DFT results

cupric oxide (CuO) [P4₂/mmc, tetragonal], (112) surface, CuO-terminated, with CuO beneath / r²SCAN / outer atoms move out from slab middle (Cu): -0.13 Å / outer atoms move out from slab middle (O): -0.04 Å
GdPt₄In [F-43m, cubic], (110) surface, terminated by half a plane of Pt, with GdPt₂In beneath / r²SCAN / outer atoms move out from slab middle (Pt): -0.32 Å
Y₃Rh [Pnma, orthorhombic], (010) surface, Y-terminated, with YRh beneath / r²SCAN / outer atoms move out from slab middle (Y): -0.17 Å
cotunnite-type SrH2 [Pnma], (101) surface, ending in SrH over H / r²SCAN / outer atoms move out from slab middle (H): 0.18 Å / outer atoms move out from slab middle (Sr): -0.25 Å
Au₄In [C2/m, monoclinic], (20-1) surface, terminated by half a plane of In, with Au beneath / r²SCAN / outer atoms move out from slab middle (In): -0.21 Å
ZnGaAsS [R3m, rhombohedral], (11-20) surface, ZnGaAsS-terminated, with ZnGaAsS beneath / r²SCAN / outer atoms move out from slab middle (As): 0.35 Å / outer atoms move out from slab middle (Ga): -0.41 Å / outer atoms move out from slab middle (S): -0.06 Å / outer atoms move out from slab middle (Zn): -0.51 Å
hexagonal C40 titanium disilicide, (10-10) surface, terminated by half a plane of Ti, with 2 Si beneath / r²SCAN / outer atoms move out from slab middle (Ti): -0.24 Å
SrSi6 [Cmcm], (001) surface, ending in half a plane of Sr over Si / r²SCAN / outer atoms move out from slab middle (Sr): -0.10 Å
CeB2O4Cl [P-1], (010) surface, ending in Cl over Ce, O and O / r2SCAN+U / outer atoms move out from slab middle (Cl): 0.33 Å
Ag₃SeF₂ [Immm, orthorhombic], (001) surface, terminated by half a plane of AgSe, with AgF beneath / r²SCAN / outer atoms move out from slab middle (Se): -0.07 Å / outer atoms move out from slab middle (Ag): -0.32 Å
Sr2CoAuN [P4/mmm], (110) surface, ending in half a plane of Sr over CoAuN / r²SCAN / outer atoms move out from slab middle (Sr): -0.17 Å
zirconium(IV) nitride (Zr₃N₄) [Pnma, orthorhombic], (100) surface, ZrN-terminated, with N beneath / r²SCAN / outer atoms move out from slab middle (Zr): -0.17 Å / outer atoms move out from slab middle (N): 0.02 Å
SrRh₅As₂ [Immm, orthorhombic], (100) surface, SrRh₅As₂-terminated, with SrRh₅As₂ beneath / r²SCAN / outer atoms move out from slab middle (As): 0.03 Å / outer atoms move out from slab middle (Sr): 0.11 Å / outer atoms move out from slab middle (Rh): -0.15 Å
copper hydroxyfluoride (Cu(OH)F) [P2₁/c, monoclinic], (010) surface, CuF-terminated, with OH beneath / r2SCAN+rVV10 / outer atoms move out from slab middle (Cu): -0.16 Å / outer atoms move out from slab middle (F): 0.02 Å
beta-vanadyl sulfate [Pnma, orthorhombic], (100) surface, terminated by O (out of O₃S), with O, V, O₂S (out of O₃S), O, O and O₃S beneath / r2SCAN+U / outer atoms move out from slab middle (O): -0.60 Å
YWB₄ [Pbam, orthorhombic], (010) surface, B-terminated, with B and Y beneath / r²SCAN / outer atoms move out from slab middle (B): -0.16 Å